Calculated properties

Crystal, Symmetry, System, Functional, AMSET thermopower at 900 K for 10¹⁹ cm⁻³ hole doping [μV/K], Maximum p-type power factor at 900 K from AMSET [μW/(cm K²)], "p-type PF_max (AMSET, best axis, 900 K) [μW/(cm K²)]", AMSET p-type PF_best/PF_worst at 900 K and the optimal doping for the best axis, p-type zT_max at 900 K for an assumed κ_lat
MgCdZn2Te4, I-4, "temperature: 900, bands: hse06, carriers: holes, doping: 19", "AMSET without the carriers' screening of phonons (r2SCAN's bands fitted to HSE06's, with spin-orbit coupling)", 442, 15.0, 15.3, 1.1, 0.81
Ba3SbBO3, "P63/mmc, hexagonal", "temperature: 900, bands: hse06, carriers: holes, doping: 19", "AMSET without the carriers' screening of phonons (r2SCAN's bands fitted to HSE06's, without spin-orbit coupling)", 522, 4.3, 10.4, 8.1, 0.35
In3AlP4, "I-42m, tetragonal", "temperature: 900, bands: hse06, carriers: holes, doping: 19", "AMSET without the carriers' screening of phonons (r2SCAN's bands fitted to HSE06's, with spin-orbit coupling)", 502, 47.7, 47.9, 1.0, 1.69
Ga2SbSe4, P4/nnc, "temperature: 900, bands: hse06, carriers: holes, doping: 19", "AMSET without the carriers' screening of phonons (r2SCAN's bands fitted to HSE06's, with spin-orbit coupling)", 539, 2.9, 3.5, 1.9, 0.23
Bi2OS2, "P4/nmm, tetragonal", "temperature: 900, bands: hse06, carriers: holes, doping: 19", "AMSET without the carriers' screening of phonons (r2SCAN's bands fitted to HSE06's, with spin-orbit coupling)", 305, 16.4, 24.5, 275.8, 0.96
SnGe2O6, "P42/mnm, tetragonal", "temperature: 900, bands: hse06, carriers: holes, doping: 19", "AMSET without the carriers' screening of phonons (r2SCAN's bands fitted to HSE06's, with spin-orbit coupling)", 457, 1.9, 2.2, 1.5, 0.15